PBEsol+DMFT gives tetragonal Hf₂NbCN₂ (I4mm) a largest lasting moment of a d shell in the paramagnet of 0.123 μB, a largest instantaneous moment of a d shell of 1.619 μB and a mass enhancement of the quasiparticles of 1.070.

r²SCAN+D3(BJ) predicts that monoclinic HfTaS₂Se₂ (C2/m) has a volume of 22.3 Å³/atom.

HSE03 gives monoclinic KCaBrI₂(010) (P2₁/m) (9.1 Å film) a calculated smallest direct gap of 4.593 eV.

r²SCAN gives Al substituting for Ge in La2GeMoO8 (I-4) (1 in 5) a net spin moment of the cell of 1 μB and a largest spin moment on one atom of 0.194 μB.

HSE predicts that rhombohedral Sc₄PtAu₂Zn(112̄0) (R3̄m) (7.0 Å film) (remark: doubtful: it includes the strain energy of another functional's geometry) has a surface energy of 1.29 J/m2.

PET-MAD-S 1.6 (machine-learned potential) gives YPt2In (P21/m) a bulk modulus of 114 GPa.

r²SCAN+SOC gives orthorhombic Ba₃Sr(001) (Cmcm) (6.8 Å film) a density of states within about 0.2 eV of the Fermi level of 1.302 states/eV per atom.

PBEsol+U predicts that orthorhombic Ba₂CuF₆ (Cmce) has a largest spin moment on one atom of 0.758 μB.